Simulation summary

Compound  Space group  System  Theory  Remark  Result
wurtzite CdS  P63mc  interstitial Ti  HSE06  a lower state may be missing; less sure for a partly filled d or f shell; this method missed its lab check  charge-state transition level (3+/2+) referenced to the VBM 0.69 eV; charge-state transition level (3+/2+) under the CBM 1.54 eV
the reaction C2H4* → CH2CH* + H* on Cu(111)  -  -  harmonic transition-state theory on r2SCAN+rVV10//rev-vdW-DF2  the same calculation in rev-vdW-DF2 missed its lab check on barriers  log10 of the forward rate coefficient in s⁻¹ at 200 °C 0.4; log10 of the forward rate coefficient in s⁻¹ at 300 °C 2.5; log10 of the forward rate coefficient in s⁻¹ at 400 °C 4.1; lg(k_rev/s⁻¹) at 300 °C, site-normalised, unit coverages 6.3; log10 of the reaction probability per incident gas molecule at 300 °C -7.7
alpha-tungsten  -  substitutional vanadium  PBEsol  this method missed its lab check  diagonal component of the isotropic elastic dipole tensor, P_11 = P_22 = P_33 (positive for lattice expansion) -5.3 eV
Sc3Cu4Ge4  No. 71  structure optimized with r2SCAN, axes chosen so that c > b > a  LAK + Boltzmann transport with a constant mean free path  the same calculation in r2SCAN missed its lab check; so anisotropic that a polycrystal's value can lie far from the mean  single-band carrier concentration at 295 K from the absolute value of the mean R_H 0.754 ×10²² cm⁻³; Hall mobility μ_H at 295 K per nanometer of mean free path 2.80 cm²/Vs
interstitial H in non-crystalline In-Ga oxide of metal ratio In:Ga = 1:1  -  N = 180 atoms, sample 8, E_F − E_CBM = 0, with respect to ½H2  HSE06 (relaxed in HSE06)  a learned potential made the glass; the activation energy is too high, to judge by measurements  sum of the lowest formation energy and the long-range migration barrier, charge +1 0.55 eV
stack of SiO2 on Si(001) (model 3)  -  interface-2  TASK  one small model of the interface; the same calculation in HSE06 missed its lab check  VBO (VBM of Si minus VBM of amorphous SiO2) 3.91 eV; conduction-band discontinuity ΔE_c, amorphous SiO2 minus Si 3.59 eV
hexagonal lanthanum oxide  -  Ge-vacancy pair (Ge_La–v_O), global-minimum configuration found for each charge state  HSE06  an unsure charge correction; its two charges lie on unlike sites or axes; not checked against measurements  linear pressure coefficient of ε(+3/+1) − E_VBM -9 meV/GPa; pressure coefficient of E_C − ε(+3/+1) 14 meV/GPa
wurtzite gallium nitride  -  As on the N site (As_N), charge +1, spin 1/2, about C1 symmetry, nucleus: N with 4 Ga at 1.91 to 1.97 Å, 3.23 Å from the atom with the most spin  DD-PBE0 on HSE06 geometries  -  isotropic hyperfine parameter A_iso of ¹⁴N 7.49 MHz; ¹⁴N dipolar HFCC A_dip (A∥ = A_iso + 2A_dip) 5.25 MHz; ¹⁴N nuclear quadrupole coupling constant -0.47 MHz; local spin population from Voronoi analysis 0.098 electrons
adsorbed cyclo-C(CH2CH3)CH2CH2CHCHCH on the (111) surface of molybdenum  -  -  RPBE//rev-vdW-DF2  the same calculation in rev-vdW-DF2 missed its lab check on binding energies  harmonic-oscillator adsorption free energy at 10 Pa, 200 °C 0.61 eV; harmonic-oscillator adsorption free energy at 10 Pa, 300 °C 0.91 eV; harmonic-oscillator adsorption free energy at 10 Pa, 400 °C 1.21 eV
am-Ga2O3  -  O atom (bonded to 3 Ga; 3.51 Å from the defect) at interstitial H (charge -1; as a hydroxyl; nearest metals Ga at 2.4 Å, Ga at 2.4 Å, Ga at 2.8 Å, Ga at 3.2 Å and Ga at 3.4 Å)  HSE06 on r2SCAN geometries  such values missed their lab check; a learned potential made the glass; metals trap two of the electrons, and in HSE06 such forms are almost never as stable as charge +1; includes a lasting rearrangement of the glass  ¹⁷O quadrupole coupling constant (C_Q) 4.26 MHz
gas-phase reaction CH3Br → CH3 + Br  -  -  RPBE//PBE0-D3(BJ)  -  enthalpy change for the reaction at 298 K 272.0 kJ mol⁻¹
monoclinic P21/c HfO2 doped with 12.5% Ce on the cation sites  -  no applied stress, one SQS realization with cell contents Hf28Ce4O64  r2SCAN+rVV10  not checked against measurements  B_VRH 164 GPa; shear modulus G (VRH) 85 GPa
bixbyite indium oxide  No. 206  Ga-vacancy pair (Ga_In–v_O), charge +2, on the In site with 6 O at 2.13 to 2.23 Å, atom: In with 5 O at 2.10 to 2.16 Å, 2.4 Å from the defect  PBEsol ΔSCF on r2SCAN geometries  such values missed their lab check, which had only other elements  indium 3d core-electron binding energy minus its value at the same site in the defect-free lattice 1.07 eV; In 3d core-level shift with respect to the site-averaged pristine bulk value 1.03 eV
Ag on Se's site in free-standing monolayer 2H-WSe2  -  -  HSE06  -  favored charge state with the Fermi energy at the gap centre 0.00 e; highest accessible stable charge state q 1 e; lower limit of the stable charge-state range -1 e
the aqueous equilibrium [CrF3(H2O)3] ⇌ [CrF3(OH)(H2O)2]⁻ + H⁺  -  -  LC-ωPBE-D3(BJ)/SMD//B3LYP-D4 with no outer waters and a literature proton hydration energy  the same calculation in ωB97M-V/SMD missed its lab check; the method's mean absolute error on like measurements is 4.1 log units; a structure keeps a stray imaginary mode  acidity constant pK_a at 25 °C 9.2
zinc-blende Ge0.5Si0.5  -  interstitial Mg (Mg_i), ordered cell, defect charge +2  HSE06  -  interatomic separation r(Mg-Si) for the 4 Si atoms closest to Mg 2.54 angstrom; longitudinal force constant Φ_L(Mg–Si) for the 4 Si atoms nearest to Mg 4.6 eV/Å²; interatomic separation r(Mg-Ge) for the 6 Ge atoms closest to Mg 2.83 angstrom; longitudinal force constant Φ_L(Mg–Ge) for the 6 Ge atoms nearest to Mg 1.9 eV/Å²
F interstitial in a stack of monoclinic HfO2(010) between two Pt(111) electrodes  -  interface 1, 1.9 Å from the electrode's surface plane, 9.4×10¹³ /cm²  r2SCAN  one site in one model  Bader electrons gained by the electrode from the defect -0.57; shortest bond length of the F atom, to Hf 2.13 angstrom; Bader effective charge of the F atom (negative = electrons gained) -0.77 e
baddeleyite-type hafnium oxide  -  hafnium–oxygen divacancy (v_Hf–v_O), global-minimum configuration found for each charge state  HSE06  not checked against measurements  lowest eigenvalue of the elastic dipole tensor in charge state -2, with the Fermi level at the VBM (positive for lattice expansion) 0.3 eV; P_2 (principal elastic dipole components ordered P_1 ≤ P_2 ≤ P_3, positive = expansive), q = -2, E_F = E_VBM 4.0 eV; largest elastic dipole eigenvalue at charge -2, Fermi energy at the valence-band maximum (positive if the lattice expands) 10.9 eV
gaseous Ni(EtCp)(OH)  -  name: (ethylcyclopentadienyl)(hydroxo)nickel  PBE0-D3(BJ)//ωB97X-D3(BJ)  the singlet is spin-contaminated, so the true gap is probably about twice this  electronic energy difference (singlet minus triplet) 0.46 eV
inward diffusion of C at the Si-terminated tetragonal WSi2(112) surface  -  1.2 C atoms/nm², from its most stable site up to 2.15 Å deep to that 2.15 to 4.3 Å deep  r2SCAN+rVV10 + harmonic transition-state theory on rescaled rev-vdW-DF2 geometries and vibrations  not checked against measurements; the saddle leads to a state with a displaced host atom  log₁₀[k(200 °C)/s⁻¹] -4.5; log₁₀[k(300 °C)/s⁻¹] -1.4; log₁₀[k(400 °C)/s⁻¹] 0.8
reaction [WOF3(OH)(H2O)](aq) ⇌ [WO2F3(H2O)]⁻(aq) + H⁺(aq)  -  -  ωB97M-V/C-PCM//B3LYP-D4 with no outer waters and a literature proton hydration energy  the same calculation in ωB97M-V/SMD missed its lab check  acidity constant pK_a at 25 °C -5.9
NH3* → NH2* + H* on Rh(111)  -  -  rev-vdW-DF2  not checked against measurements  reaction energy relative to isolated adsorbed species, without coadsorbate interactions 0.13 eV
ZnEt2 adsorbed on bare cubic TaN(100), distorted  -  adsorbed without dissociation, 0.65/nm²  r2SCAN+rVV10  this method missed its lab check; the thin slab distorts; the surface is metastable, as it has a lower form  binding energy to the surface (negative if bound) -1.51 eV
ALD surface step Al(N(CH3)2)Cl2* → AlCl2* + N(CH3)2* on the Al/Ir-terminated IrAl(110) slab  -  -  rev-vdW-DF2  -  d(Al–N) at the transition state for the bond being cleaved 2.56 angstrom; magnitude of the imaginary frequency at the transition state in the rigid-slab approximation 97 cm⁻¹; transition-state net Bader charge of the adsorbate 0.08 e; ZPVE correction to the forward barrier height -0.05 eV
Pca2₁ ZrO2  -  (101) epitaxial film, in-plane biaxial strain +3%  r2SCAN+rVV10  -  V/N_cation 35.08 Å³; mean polar shift of the anions from ideal fluorite positions 0.238 angstrom; σ_in-plane, mean (+ tensile, − compressive) 8.8 GPa
gaseous Ir(O2CH)  -  name: (formato)iridium  r2SCAN-D4//ωB97X-D3(BJ)  not checked against measurements; a ground state's spin is unsure; an electronic state is unsure  vertical detachment energy of the isomerized anion 2.30 eV
ZnInGaO4  R3m  substitutional B on the Zn site, ordered model, charge +1, no free-carrier scattering, 1e20 defects/cm³, averaged over directions  PBEsol (partly with r2SCAN force constants) + T-matrix and Boltzmann transport  the same calculation in r2SCAN missed its lab check on dopants that give free carriers; the defect's scattering is probably a little low; the real, disordered material conducts heat much less well  phonon thermal conductivity at 300 K with mean free paths limited to 20 nm by boundary scattering 4.48 W m⁻¹ K⁻¹; phonon thermal conductivity at 300 K with mean free paths limited to 100 nm by boundary scattering 7.45 W m⁻¹ K⁻¹; phonon thermal conductivity at 300 K with mean free paths limited to 1000 nm by boundary scattering 12.7 W m⁻¹ K⁻¹
interfacial Zn in the Cu(111)/N-TaN(0001) coincidence interface (N-terminated TaN, WC structure type)  -  solute on an Cu site 2.9 Å from the interface, one per 0.66 nm², 4:3 cell match, 30° rotation, TaN strain -0.6% and -0.6%  r2SCAN  not checked against measurements; an idealized interface, with no sites tried inside the TaN  solute segregation energy, referenced to a substitutional site in bulk Cu (negative values favour segregation) 0.00 eV
LaMgRh  No. 62  r2SCAN cell and atomic positions, with c > a > b  r2SCAN  -  ballistic conductance per unit area across the (111) plane 0.321 ×10¹⁵ S/m²
aqueous cleavage of the Hf-O bond of Hf(OH)3-OAl(OH)2(H2O) (a cluster model of doped or mixed HfO2) by OH⁻  -  extra explicit H2O: 3, etchant: 1 mol/L, reaction type: hydrolysis  r2SCAN-D4/SMD//B3LYP-D4  this method missed its lab check; the change with temperature is unreliable; the metal has fewer neighbors than in many solids, so may react far more easily than its film; the metal may hold too few waters; ωB97M-V's barriers on metals are below measured ones; forms with a further bridge, which can be much lower, were left out  base-10 logarithm of the per-bond Eyring rate in s⁻¹ at 80 °C and an etchant concentration of 1 mol L⁻¹ 6.8
amorphous phase of In-Ga-Zn-O with 4:2:3 cation stoichiometry  -  In atom (with a share of the trapped electrons; neighbours O at 2.15, 2.16, 2.16, 2.27 and 2.52 Å; nearest metal In at 3.09 Å; 1.73 Å from the defect) at an O vacancy (charge 0; the missing O was bonded to 3 In and 1 Zn; nearest metals In at 1.7 Å, In at 2.1 Å, Zn at 2.4 Å, In at 2.7 Å and Zn at 3.1 Å)  r2SCAN  not checked against measurements; a learned potential made the glass; it may ionize in a larger cell; with the core hole its sign may differ  In 1s BE shift (initial state only) vs. mean In BE of the defect-free film 0.02 eV; In 1s binding energy shift in the initial-state approximation, relative to the same atom without the defect 0.58 eV
silica  No. 152  low-quartz structure, tension ∥ [0001], all other σ_ij = 0  r2SCAN  -  volume change at 1% tensile strain 0.8 %; volume change at 2.5% tensile strain 1.9 %; volume change at 5% tensile strain 4.1 %; volume change at 7.5% tensile strain 6.5 %; volume change at 10% tensile strain 8.9 %; volume change at 12.5% tensile strain 9.8 %